DFT results

Calculations on an ordered monolayer of the sulfonic acid C6H6O3S (R-SO3H → RSO3* + ½ H2, R = phenyl) on Ni(111) (clean surface) with optB88-vdW on rev-vdW-DF2 geometries (remark: not checked against measurements; a small difference, which magnifies errors) yield an incremental reaction energy per added molecule (3.21 → 3.85 nm⁻², negative if exothermic) of -1.5 eV and an incremental reaction energy per added molecule (3.85 → 4.81 nm⁻², negative if exothermic) of -1.4 eV.
Calculations on the reaction N-H* + Ti(NMe2)4 → N-Ti(NMe2)3* + HNMe2 (first ligand exchange) on GaN(10-10) surface with one NH2 bonded to each topmost Ga atom and one H to each topmost N atom (calculated in a cell of 0.99 square nanometers) with RPBE//r²SCAN+rVV10 (remark: not checked against measurements; includes a rearrangement after desorption) yield a volatile by-product desorption energy of -1.40 eV.
With r²SCAN ΔSCF, we obtain for an In atom (neighbours O at 2.12, 2.15, 2.18, 2.21 and 2.22 Å; H at 1.80 Å; nearest metal In at 3.00 Å; 1.8 Å from the defect) at an O vacancy with one H 4.0 Å away (charge -1; as H on metal; the missing O was bonded to 4 In; the metals nearest to the vacant site are In at 1.7 Å, In at 1.9 Å, In at 2.0 Å, Zn at 3.7 Å and Ga at 3.8 Å) in amorphous phase of In-Ga-Zn-O with 4:1:1 cation stoichiometry (remark: not checked against measurements; a learned potential made the glass; metals trap two of the electrons, and in HSE06 such forms are almost never as stable as charge +1; without the cell's charged background, about 0.2 eV higher per unit of positive charge) an indium 3d core-level binding energy minus its mean value in the film without defects of -0.16 eV.
With rev-vdW-DF2, we obtain for the reaction Al(CH3CH(CH2)CH3)2(iPr-amd)* → Al(CH3CH(CH2)CH3)(iPr-amd)* + CH3CH(CH2)CH3* on Al/Cu-terminated η2-CuAl(001) (axes b < c < a) (iPr-amd: N,N'-diisopropylacetamidinate) a transition-state Al–C bond length for the bond being broken of 2.25 Å, a magnitude of the TS imaginary frequency with the slab atoms held fixed of 81 cm-1, a net charge on the adsorbate at the saddle point (Bader partitioning) of -0.53 e and a zero-point energy contribution to the forward activation barrier of 0.00 eV.
Calculations on the etch step (*O)SiF3 + HF(g) + H2O(g) → *OH + H2O(g) + SiF4(g) (HF breaking the last Si-O back bond, with H2O as the proton's relay) on SiO2(101) surface in the α-cristobalite phase with a silanol number of 4.9 OH/nm² (single silanols) (computational cell spanning 1.63 nm² in the surface plane) with rev-vdW-DF2//r²SCAN+rVV10 (remark: not checked against measurements) yield a coadsorption energy E_coads of both reactant molecules (negative = bound) of -1.29 eV, a ΔE (separated reactants → separated products) of -0.02 eV, a relative energy of the adsorbed product state (separated reactants = 0) of -1.05 eV and a combined desorption energy of the two volatile products of 1.03 eV.
With r²SCAN with half a core hole, we obtain for an O atom (of a hydroxyl; neighbours In at 2.16 Å (which has 5 O), In at 2.36 Å (6 O); H at 0.976 Å; 0.98 Å from the defect) at interstitial H (charge +1; as a hydroxyl; nearest metals In at 2.6 Å, In at 2.6 Å, In at 3.0 Å, In at 3.4 Å and In at 3.4 Å) in amorphous In-Ga-O with In:Ga = 1:1 (remark: such values missed their lab check; a learned potential made the glass) an O K-edge XAS onset shift vs. the same atom in the defect-free structure of 2.36 eV and a defect-induced shift of the same atom's O K-edge absorption centroid of 1.17 eV.
Calculations on the reactant complex of the gas-phase addition WO2Cl2 + HCOOH → WO(HCOO)(OH)Cl2 (singlet) with ωB97X-D3(BJ) yield a r(H–O) of the scissile bond of 1.00 Å, a H-O Mayer bond order (bond broken by the reaction) of 0.89, a W–O separation for the bond created by the reaction of 2.40 Å, a Mayer bond order for the tungsten–oxygen bond established in the course of the reaction of 0.24, a H–O separation for the bond created by the reaction of 1.70 Å and a Mayer bond order for the hydrogen–oxygen bond established in the course of the reaction of 0.10.
Calculations on Zn diffusion along the Cu(111)/β-Si3N4(0001) coincidence interface (periodic interface cell with 9:1 surface cells, 0° between the lattices, Si3N4 strain -0.3% × -0.3%) with RPBE (remark: the same calculation in r2SCAN missed its lab check; an idealized interface; may depend on the cell's width) yield a migration energy of the Zn interstitial or interstitialcy along [-101] of 1.41 eV and a migration energy of the Zn interstitial or interstitialcy along [1-21] of 1.41 eV.